DFT results

HSE06 hybrid DFT run on V_P near the interface of pseudomorphic In0.5Ga0.5P on GaAs(001), 0.7 Å into the In0.5Ga0.5P from interface 1, at a site bonded to 3 Ga + 1 In (remark: one site in one model; one charge is only metastable; not converged with the cell's size; this method missed its lab check) finished: vertical charge transition level above the GaAs VBM (charge -1 → -2) = 1.72 eV, lattice relaxation energy following the vertical -1 → -2 transition = 0.43 eV, vertical charge transition level above the GaAs VBM (charge -2 → -1) = 0.88 eV, lattice relaxation energy following the vertical -2 → -1 transition = 0.41 eV, mass-weighted displacement ΔQ between charge states -1 and -2 = 5.5 amu^½ Å